Task: estimate the r²SCAN result for As2SSiY4 (space group No. 10).
Answer: DOS at the Fermi level 0.12 per eV per atom

Q: What does r²SCAN give for Au3La2 (space group No. 166)?
A: The DOS at the Fermi level is 0.85 per eV per atom.

Q: What does r²SCAN give for Ta4Nb4Au (space group I4/mmm)?
A: The DOS at the Fermi level is 0.78 per eV per atom.

Q: What does r²SCAN give for Pd2AlSn4 (space group R-3m)?
A: The DOS at the Fermi level is 0.36 per eV per atom.

Q: What does r²SCAN give for NiRh2Sb (space group No. 59)?
A: The DOS at the Fermi level is 0.72 per eV per atom.

Q: What does r²SCAN give for Al2C2NTi5 (space group No. 166)?
A: The DOS at the Fermi level is 0.41 per eV per atom.

Q: What does r2SCAN+rVV10 give for Ba2CuS5Zr (space group No. 36)?
A: The DOS at the Fermi level is 0.40 per eV per atom.

Task: estimate the r²SCAN result for Y5AlSi5 (space group Cmcm).
Answer: DOS at the Fermi level 0.48 per eV per atom